Within HSE06, interstitial H near the interface of amorphous Al2O3 on amorphous InGaZnO4 (1.7 Å into the amorphous InGaZnO4 from interface 1, bonded to 1 O at charge +1, bonded to 2 In at charge -1) (remark: one site in one model; shallow levels aren't counted) is found to have a stable charge across the gap of amorphous InGaZnO4 of 1 e.
the surface step CH2CHCH2* + O* → CH2CHCH* + OH* on the (111) face of nickel was studied in optB88-vdW//rev-vdW-DF2 (remark: the same calculation in rev-vdW-DF2 missed its lab check), where its activation barrier from the separately adsorbed reactants equals 1.28 eV.
the gas-phase dissociation PMe2(iPr) → PMe(iPr) + CH3 was studied in CCSD(T)//ωB97X-D3(BJ) (remark: not checked against measurements), where its bond dissociation energy at 0 K equals 3.14 eV.
Within r2SCAN + T-matrix and Boltzmann transport, an Al(Hf) center in m-HfO2 (charge +1, no free-carrier scattering, 1e20 defects/cm³) (remark: this method missed its lab check on dopants that give free carriers; the defect's scattering is probably a little low; the host's anharmonic force constants fit less well than usual) is found to have a mean phonon-defect scattering rate from the force-constant change alone (1.5 THz) of 160 ns⁻¹, a mean phonon-defect scattering rate from the force-constant change alone (2 THz) of 31 ns⁻¹, a mean phonon-defect scattering rate from the force-constant change alone (3 THz) of 67 ns⁻¹, a mean phonon-defect scattering rate from the force-constant change alone (4 THz) of 83 ns⁻¹, a mean phonon-defect scattering rate from the force-constant change alone (6 THz) of 110 ns⁻¹ and a mean phonon-defect scattering rate from the force-constant change alone (8 THz) of 120 ns⁻¹.
Within r2SCAN+rVV10, H2 adsorbed on a full inhibitor layer of acetic acid (bound by AcOH + NH2* → C2H3O2* + NH3; 4.3 per nm²) on amorphous Si3N4 with 4.3 NH2 and 4.3 NH per nm² (1.16 nm² cell) (remark: this method missed its lab check on layers' densities and losses; one patch of a glass that a learned potential made; the slab has a lower form) is found to have a molecular adsorption energy (negative if bound) of -0.09 eV.
free-standing 1T-SnSe2 monolayer with Cl at the Se site was studied in HSE06 (remark: a shallow level, mostly set by the cell's size; depends on the cell's size; such values missed their lab check), where its transition level above valence band (+1/0) equals 1.15 eV, its transition level below conduction band (+1/0) equals 0.37 eV and its transition level relative to the vacuum level (+1/0) equals -5.42 eV.
Na impurity in TiN (Fm-3m) (rich limits set by the pure elements or spontaneous vacancies, ignoring other compounds) was studied in r²SCAN (remark: this method missed its lab check), where its equilibrium activation energy of diffusion by Ti vacancies, from its most stable site (Ti-rich) equals 6.02 eV and its equilibrium activation energy of diffusion by Ti vacancies, from its most stable site (N-rich) equals 3.80 eV.
Within HSE06 (relaxed in HSE06), two H sitting in one O vacancy of amorphous InGaZnO4 (remark: a learned potential made the glass; not checked against measurements; a larger cell would probably lower r2SCAN's barrier at some sites) is found to have a standard deviation over sites of the lowest single-hop barrier (charge 0, from two H on metals to H2) of 0.17 eV.
Within CCSD(T)//PBE0-D3(BJ), the gas-phase reaction MoO2(Me-amd)2 + H2 → MoO2H(Me-amd) + HMe-amd (Me-amd: N,N'-dimethylacetamidinato) (remark: not checked against measurements) is found to have a reaction enthalpy at 298 K of 80.6 kJ/mol.
The etch step HBr(g) → Br (on 1 Al) + H (on 1 O) (HBr splitting its H-Br bond, starting over Al and O) on clean amorphous Al2O3 surface (1.11 nm² cell) was studied in r2SCAN+rVV10 (remark: one patch of a glass that a learned potential made), where its zero-point correction to the adsorption energy before reaction equals 0.05 eV and its zero-point correction to the reaction energy (from the separated reactants to the product) equals 0.15 eV.
Within r²SCAN, the deformation-type intrinsic stacking fault (I2) on (0001) in ZnO (P63mc) (under 2% compressive biaxial strain in the plane) is found to have an expansion normal to the fault of 0.013 Å and a step in an electron's potential energy across the fault (going towards the cation face) of -0.100 eV.
Within r2SCAN on HSE06 geometries, interstitial O next to interstitial O in α-quartz SiO2 (P3221) (charge 0, spin 1, about C1 symmetry) (remark: such values missed their lab check; not corrected for spin contamination; values under 150 MHz may be the supercell's) is found to have a zero-field splitting D (spin-spin part only) of 57609 MHz and a size of the zero-field splitting E (spin-spin part only) of 51 MHz.
Within HSE06 on r2SCAN geometries, Ta-doped ZnO (P63mc, 2.08% of Zn sites substituted, 8.8×10²⁰ cm⁻³) (periodic array of neutral dopants, at the undoped r2SCAN lattice, site symmetry 3m, no spin-orbit coupling) (remark: not checked against measurements) is found to have a calculated band gap of the undoped host of 2.513 eV.
Within HSE06 on r2SCAN geometries, substitutional Cu on the Si site at the C core of the basal 30° Shockley partial dislocation in SiC (P63mc) (4H polytype, Burgers vector 1/3⟨1-100⟩, line along ⟨11-20⟩, glide plane (0001), core structure: glide set, with its core atoms paired along the line, one defect per 12.3 Å of line) (remark: not checked against measurements) is found to have a transition level above the bulk valence band (-2/-3, in the bulk) of 2.77 eV.
Ca5Au3 (I4/mcm) (r2SCAN structure) was studied in r2SCAN + Boltzmann transport with a constant mean free path (remark: this method missed its lab check; a component's sign depends on the scattering that is assumed), where its ordinary weak-field Hall coefficient at 295 K (negative if electron-like) (field along a) equals -9.79 ×10⁻¹⁰ m³/C, its ordinary weak-field Hall coefficient at 295 K (negative if electron-like) (field along c) equals 1.38 ×10⁻¹⁰ m³/C and its ordinary weak-field Hall coefficient at 295 K (negative if electron-like) (averaged over directions) equals -6.07 ×10⁻¹⁰ m³/C.
gaseous PH (name: phosphorus monohydride) was studied in ωB97M-V//ωB97X-D3(BJ), where its P 3p share of the orbital emptied by vertical ionization equals 99 % and its root-mean-square radius of the orbital emptied by vertical ionization equals 1.4 Å.